Simulation summary

orthorhombic TiZrPbSrO6 in Pmm2 was studied in r2SCAN, where its average distance from Sr to its 4 nearest neighbors equals 2.656 Å.